Calculated properties

| crystal | symmetry | functional | C44 [GPa] | VRH Poisson's ratio | longitudinal acoustic velocity (polycrystalline average) [km/s] | S-wave velocity of the polycrystalline material [km/s] | Debye temperature Θ_D from the average sound velocity [K] |
|---|---|---|---|---|---|---|---|
| Mg2LaAs2 | P-3m1 | PET-OMat-S (machine-learned potential) | 43.11 | 0.261 | 4.902 | 2.788 | 318.2 |
| Hf2NSe | R3m, #160 | MACE-MPA-0 (machine-learned potential) | 88.57 | 0.281 | 4.840 | 2.673 | 356.2 |